Simulation summary

[HSE06 hybrid DFT] thortveitite-type Sc2Ge2O7 (space group C2/m), Pb substituting for Sc, 12.5% Pb: calculated maximum gap around the Fermi energy = 3.332 eV, calculated occupied-unoccupied gap = 1.136 eV, M_tot per cell = 1 μ_B, largest atomic spin magnetic moment = 0.217 μ_B
[DD-r2SCANH] aluminum tin oxide (AlSnO3) (space group P-31m): calculated maximum gap around the Fermi energy = 4.686 eV, calculated occupied-unoccupied gap = 4.686 eV
[r2SCAN meta-GGA] magnesium silver tin telluride (MgAg2SnTe4) (space group I-4), Cu-on-Ag substitution (CuAg) (site 2 of 2), 1 in 8: calculated maximum gap around the Fermi energy = 0.529 eV, calculated occupied-unoccupied gap = 0.529 eV
[DFT (PBEsol)] Cd4 S1 Se2 Te1 (space group R3m), neutral Cd vacancy (VCd) (next to 3 S and 1 Se), 32-atom cell: calculated maximum gap around the Fermi energy = 0.595 eV, calculated occupied-unoccupied gap = 0.000 eV
[r2SCAN0] cesium tin antimonide (Cs2SnSb2) (space group C2/c), Bi-on-Sb substitution (BiSb), 1 in 12: calculated maximum gap around the Fermi energy = 2.027 eV, calculated occupied-unoccupied gap = 2.027 eV
[DSH] 2H-SiC, Pb-on-Si substitution (PbSi), 2.78% Pb: calculated maximum gap around the Fermi energy = 3.441 eV, calculated occupied-unoccupied gap = 3.441 eV; vs experiment: undoped SiC (2H, P63mc): band gap = 3.2 eV
[HSE06 hybrid DFT] scandium gallium aluminum nitride (Sc3Ga3Al2N8) (space group P-4), neutral antisite Ga on the Sc sublattice (GaSc) (site 2 of 2), 32-atom cell: calculated maximum gap around the Fermi energy = 4.129 eV, calculated occupied-unoccupied gap = 4.129 eV
[BEEF-vdW] rubidium calcium bromide (Rb2CaBr4) (space group C2/m), Se-on-Br substitution (SeBr) (next to 2 Ca), 1 in 20: calculated maximum gap around the Fermi energy = 2.983 eV, calculated occupied-unoccupied gap = 0.794 eV